With rev-vdW-DF2 on r2SCAN+rVV10 geometries, we obtain for the reaction Si-O + NH3 → Si-NH2 + H-O of one molecule with one Si-O bond in a-SiOC (9 at.% C, H-free, Si42C10O64 supercell) (attack on the Si of an SiO4 unit at one 1.67 Å bond chosen for a low saddle point, leaving O shared by 2 Si with a bridging angle of 158°) (remark: barely checked against measurements; the glass is a bond-switching model; other bonds change too; probably about 0.2 eV too low, to judge by coupled cluster on molecules; includes the molecule's move from another atom, where it may react more easily) a barrier to reaction from the molecule's energetically most favourable state beside the bond of 0.87 eV. With r2SCAN ΔSCF, we obtain for S on O's site next to interstitial Cu in α-quartz SiO2 (P3221) (charge +1, atom: Cu with 3 O at 1.97 to 2.30 Å and 1 S at 2.13 Å, part of the defect) (remark: such values missed their lab check, which had only other elements) a Cu 2p XPS chemical shift vs. interstitial Cu (q = +1) of 0.00 eV, a Cu 2p BE shift due to initial-state effects, relative to the Cu_i defect at q = +1 of 0.35 eV and a final-state contribution to the Cu 2p core-level shift relative to interstitial Cu in charge state +1 of -0.35 eV.